{"formula": "Li2MgTi3O8", "sg": "R-3m", "case": "ion: Li, by: vacancy, directions: 1", "xc": "r²SCAN+U (on a learned potential's structures, which DFT didn't relax again where its forces were small, with any size correction from that potential's own relaxations)", "Li vacancy migration barrier [eV]": 0.53}
{"formula": "2H-LiTaS2", "case": "ion: Li, by: vacancy, directions: 1", "xc": "r²SCAN (on a learned potential's structures, which DFT didn't relax again where its forces were small, with any size correction from that potential's own relaxations)", "Li vacancy migration barrier [eV]": 0.70}
{"formula": "LiAc2TaO6", "sg": "P21/c", "case": "ion: Li, by: vacancy, directions: 1", "xc": "r²SCAN (on a learned potential's structures, which DFT didn't relax again where its forces were small, with any size correction from that potential's own relaxations)", "Li vacancy migration barrier [eV]": 3.96}
{"formula": "LiCoMnO4", "sg": "Imma", "case": "ion: Li, by: vacancy, directions: 1", "xc": "r²SCAN+U (on a learned potential's structures, which DFT didn't relax again where its forces were small, with any size correction from that potential's own relaxations)", "Li vacancy migration barrier [eV]": 0.33}